DFT results

La2Ru2B2C (C2/m) was studied in r2SCAN, where its elastic constant (C11) equals 236 GPa, its elastic constant (C12) equals 71.2 GPa, its elastic constant (C13) equals 73.1 GPa, its elastic constant (C22) equals 184 GPa, its elastic constant (C23) equals 73.2 GPa and its elastic constant (C33) equals 160 GPa.